{"compound": "Co2Pt3NiAu2", "space_group": "#2", "method": "MACE-MPA-0 (machine-learned potential)", "volume [Å³/atom]": 14.7}
{"compound": "Au6Ag2Zn3", "space_group": "C2/m", "system": "Pt substituting for Ag, 1 in 6", "method": "r2SCAN+SOC", "remark": "doubtful: it includes the strain energy of another functional's geometry", "substitution energy [eV]": -0.31}
{"compound": "La2ScIr4Sb3", "space_group": "C222", "method": "GGA-PBEsol", "density of states within about 0.4 eV of the Fermi level [states/eV per atom]": 0.607}
{"compound": "Mg2Zn3SSe4", "space_group": "Imm2", "system": "(010) surface, 8.1 Å film", "method": "GAM", "electron affinity [eV]": 3.60}
{"compound": "B2 MnPd", "space_group": "Pm-3m", "system": "Fe substituting for Mn, 1 in 16", "method": "HSE06", "substitution energy [eV]": 0.98}
{"compound": "CaAg2Zn2", "space_group": "#139", "method": "GGA-PBEsol", "formation energy [eV/atom]": -0.18}
{"compound": "Nb8Ru", "space_group": "I4/mmm", "system": "(101) surface, 6.1 Å film", "method": "GGA-PBEsol", "density of states within about 0.2 eV of the Fermi level [states/eV per atom]": 1.158}
{"compound": "Al4Sb3P", "space_group": "#215", "method": "PET-MAD-S 1.6 (machine-learned potential)", "shear modulus (Hill average) [GPa]": 31.24, "Young's modulus (Hill average) [GPa]": 79.10, "energy of mixing from AlP and AlSb in the F-43m structure [meV/atom]": 53.98, "Poisson's ratio (Hill average)": 0.266, "Vickers hardness (empirical estimate) [GPa]": 4.717, "longitudinal speed of sound in a polycrystal [km/s]": 5.031}